Simulation summary

HfSn₂SiO₈ (I-4m2) by PET-OMat-S (machine-learned potential) -> average volume per atom 12.3 Å3/atom
Ba2Ag2SeTeBr2 (P4mm) by HISS+SOC -> c13 25.93 GPa, c33 40.68 GPa, c44 14.14 GPa, ν (Hill average) 0.323, polycrystalline longitudinal elastic wave velocity vl 2.925 km/s, transverse sound velocity vt of the polycrystalline aggregate 1.496 km/s
Al3PAs2 (I-4m2), +1% biaxial strain in the (001) plane by TPSS -> strain energy Es 1.543 meV per atom, average in-plane stress (tensile positive) 1.124 GPa
CdZn3Se4 (R3m), -1.2% biaxial strain in the (11-20) plane by PET-OMAD-S (machine-learned potential) -> strain energy Es 2.251 meV per atom, average in-plane stress (tensile positive) -1.271 GPa